Crystal	Case	Method	Remark	Trap depth E_c − E_t (0/+) [eV]	Trap depth E_c − E_t (-/0) [eV]	Trap level E_t − E_v (0/+) [eV]	Trap level E_t − E_v (-/0) [eV]
nitrogen substituting for oxygen in amorphous InGaZnO4 generated with a cooling rate of 3 K/ps	at an O site originally bonded to Ga at 1.85 Å, Zn at 1.96 Å, In at 2.16 Å, In at 2.38 Å	HISS	a learned potential made the glass; not checked against measurements, and a related check on crystals missed; a single hole may be bound too weakly; one site in one model	1.15	2.25	2.35	1.24